Computed values

compound & symmetry & theory & remark & formation energy [eV per atom] & observed \\
\hline
CsAcOSe & R3m & r2SCAN & - & -2.31 & - \\
In$_4$B$_3$Sb$_3$As$_4$ & R3m, no. 160 & MS1 & doubtful: it includes the strain energy of another functional's geometry & 0.28 & - \\
Cu$_3$Si (tricopper silicide) & Cmmm, no. 65 & LDA & - & -0.03 & Cu3Si (phase not stated): formation enthalpy = -13.6 kJ/mol, or -0.0352 eV/atom \\
TaIr & Pnma, no. 62 & rSCAN & doubtful: it relaxed to a cell whose proportions differ from the given one's by over 8% & -0.65 & - \\
Nb$_4$SiGeC$_2$ & P-6m2, no. 187 & PET-OMat-S (machine-learned potential) & - & -0.57 & - \\
TiNb2WP4 & Pmm2 & PET-OMat-S (machine-learned potential) & - & -0.87 & - \\
Hf$_2$SnPtS$_8$ & P3m1, no. 156 & rVV10 & - & -1.09 & - \\
ZrAgZn$_2$ & Fm-3m, no. 225 & HSE06 & doubtful: it includes the strain energy of another functional's geometry & -0.16 & - \\
Hf$_4$C$_2$SbP & P-6m2, no. 187 & r2SCAN-L & - & -1.01 & - \\
Co$_2$CuAl & I4/mmm, no. 139 & PBEsol & - & -0.13 & - \\
MnFeSi$_8$ & Cmmm, no. 65 & HSE06 & doubtful & 0.14 & - \\
Mg$_2$SbN & R-3m, no. 166 & r2SCAN & - & -0.66 & - \\
Mo$_2$Si & I4/mcm, no. 140 & PBEsol & - & -0.36 & - \\
Rb$_4$AuBr$_2$Cl & P2/m, no. 10 & revTPSS & - & -1.42 & - \\
Rb$_2$LiAlCl$_6$ & Fm-3m, no. 225 & r2SCAN & - & -2.06 & - \\
Mg$_3$Au$_3$Ge & R-3m, no. 166 & mBEEF & - & -0.45 & - \\
Pb$_5$SiC$_2$ & R3m, no. 160 & PBEsol & - & 0.95 & - \\
Ba$_6$ZrSe$_8$ & Fm-3m, no. 225 & revTPSS & doubtful: it includes the strain energy of another functional's geometry & -2.02 & - \\
RbLiCdO$_2$ & P3m1, no. 156 & RPA@r2SCAN & - & -1.47 & - \\
CsBeCl$_3$ & C2/m, no. 12 & r2SCAN+D4 & doubtful: it includes the strain energy of another functional's geometry & -2.03 & - \\
SnZn$_3$Se$_2$STe & Cm, no. 8 & r2SCAN & - & -0.58 & - \\
ordered Sn$_{0.875}$Ge$_{0.125}$ & I-42m, no. 121 & PET-OMat-S (machine-learned potential) & - & 0.06 & - \\
CaZn$_3$Ge & P4mm, no. 99 & PET-OMat-S (machine-learned potential) & - & -0.29 & - \\
TiNi2 & Fd-3m & RPA@r2SCAN & - & -0.31 & - \\
Ge$_2$TiNbO$_6$ & R3, no. 146 & r2SCAN+rVV10 & - & -2.28 & - \\
WTaMoRu & P4mm, no. 99 & SevenNet-l3i5 (machine-learned potential) & - & -0.16 & - \\
CaMgSi$_3$ & Pmn2$_1$, no. 31 & PET-MAD-S 1.6 (machine-learned potential) & - & -0.12 & - \\
As$_4$SO$_3$ & P1, no. 1 & LDA & doubtful: it includes the strain energy of another functional's geometry & -0.59 & - \\
Hf$_2$TiN$_2$ & R3m, no. 160 & r2SCAN & - & -1.44 & - \\
YTaC$_2$ & R-3m, no. 166 & PBEsol & - & -0.57 & - \\
CaZn$_4$Se$_5$ & I-4m2, no. 119 & r2SCAN+rVV10 & - & -1.02 & - \\
monoclinic ZrTiP₂O & C2/m, monoclinic & HSE06 & - & -1.64 & - \\